DFT results

monoclinic In2Ga2AsPSb2 (P2), 2 + 2 superlattice by DFT (r2SCAN) -> P–neighbour distance averaged over the 4 closest atoms 2.518 Å, As–neighbour distance averaged over the 4 closest atoms 2.594 Å
orthorhombic MoAsP (Pmc2_1), 1 + 1 superlattice by DFT (r2SCAN) -> P–neighbour distance averaged over the 4 closest atoms 2.445 Å